{"compound": "reaction Ru(C6H6)(chd)* → Ru(cyclo[CH2CHCHCHCHCH])(C6H6)* + H* on Ru(10-15) precovered with 5.9 NH per nm²", "system": "1.69 nm² cell, chd: 1,3-cyclohexadiene", "method": "RPBE//rev-vdW-DF2", "remark": "the barrier may be far too high, as the path may not begin at the reactant's lowest pose; the layer rearranges into a higher form than its reference, and a lower one may exist; the search may have missed a lower arrangement of the layer; DFT didn't follow the whole path; the clean surface's value is doubtful", "ΔEa,app (covered − clean), with gas-phase reference states [eV]": 2.38}